First-principles data

crystal	symmetry	case	method	remark	result	experimental value
monoclinic Ag5 Pt2 (100)	C2/m	8.9 Å film	r2SCAN+rVV10	doubtful: it includes the strain energy of another functional's geometry	surface formation energy 1.9 J/m^2	-
hexagonal In3 Ti5	P6_3/mcm	-	PBEsol	-	N(E) within ~0.4 eV of E_F 1.191 states/eV per atom	-
hexagonal Cs2 Ni3 S4	P6_3/mmc	bismuth on the nickel site, 1 in 12	PBEsol	-	substitution energy E_sub 2.2 eV	-
Li3MnPt4Sn4	P-43m	-	HSE12s	not the ground state	volume 20 A^3/atom	-
monoclinic Ca1 Ga4 O7	C2/c	rhenium on the gallium site (site 2 of 2), 1 in 8	SevenNet-0 (machine-learned potential)	-	substitution energy E_sub 4.4 eV	-
tetragonal Ca1 S3 Sn2	I4/mmm	-	HSEsol	-	calculated bandgap 0.5 eV	-
tetragonal mercury(II) sulfide (100)	P4_2/mnm	14.3 Å film	PBEsol	-	VBM depth below vacuum 5.5 eV	HgS (phase not stated): ionisation energy = 5.9 eV (photoelectric threshold)
Ti4Mo3	-	(10-11) film, about 11 Å thick ({433} on the underlying cubic axes)	PBEsol	-	N(E) within ~0.2 eV of E_F 1.541 states/eV per atom	-
BaNi4O8	R-3m	W substituting for Ni (site 1 of 2), 25% W	MS1	-	M_tot per cell 4 Bohr magnetons; largest on-site spin moment 1.165 Bohr magnetons	-
rhombohedral B1 Nb1 Se1	R-3m	two-dimensional crystal, 2 layers	vdW-DF-C09	-	N(E) within ~0.2 eV of E_F 0.242 states/eV per atom	-
B1 Ni6 Y2	-	(111) surface slab, about 9 Å thick (on the ordered crystal's own axes), with Er for the outermost Y	HSE06	-	N(E) within ~0.2 eV of E_F 0.281 states/eV per atom; degree of spin polarisation around E_F 45.15 %; largest on-site spin moment 3.029 Bohr magnetons	-
rhombohedral Cl2 I1 Na1	R-3m	-	evGW0@r2SCAN	-	calculated largest energy gap near the Fermi level 4.534 eV; calculated HOMO-LUMO gap 4.534 eV	-